{"formula": "dissociation of adsorbed N2H4 into adsorbed NH2NH and H on (CH3)3CN-precovered Mo(110) (2.9 (CH3)3CN per nm²)", "case": "1.75 nm² cell", "xc": "harmonic transition-state theory on r²SCAN+rVV10//rev-vdW-DF2", "remark": "the same calculation in rev-vdW-DF2 missed its lab check on clean surfaces' barriers; any barrier to entering the layer is left out", "log10 of the reaction probability per collision from the gas (300 °C, if the layer doesn't block it)": 0.0}
{"formula": "dissociation of adsorbed HCOOH to adsorbed HCO and OH on the Ru(0001) surface with CH3 preadsorbed at a coverage of 5.9 nm⁻²", "case": "1.02 nm² cell", "xc": "harmonic transition-state theory on r²SCAN+rVV10//rev-vdW-DF2", "remark": "the same calculation in rev-vdW-DF2 missed its lab check on clean surfaces' barriers; any barrier to entering the layer is left out", "log10 of the reaction probability per collision from the gas (300 °C, if the layer doesn't block it)": -0.3}
{"formula": "the reaction HCOOH* → COOH* + H* on Ir(211) precovered with 1.8 CH2CHCH2 per nm²", "case": "1.09 nm² cell", "xc": "harmonic transition-state theory on r²SCAN+rVV10//rev-vdW-DF2", "remark": "the same calculation in rev-vdW-DF2 missed its lab check on clean surfaces' barriers; any barrier to entering the layer is left out", "log10 of the reaction probability per collision from the gas (300 °C, if the layer doesn't block it)": 0.0}
{"formula": "Si2H6* → SiH3SiH2* + H* on Rh(211) precovered with 5.6 Cl/nm²", "case": "1.07 nm² cell", "xc": "harmonic transition-state theory on rev-vdW-DF2", "remark": "this method missed its lab check on clean surfaces' barriers; the saddle has no imaginary mode on a rigid slab; the saddle is mainly another motion than the bond's breaking", "log10 of the reaction probability per collision from the gas (300 °C, if the layer doesn't block it)": -1.7}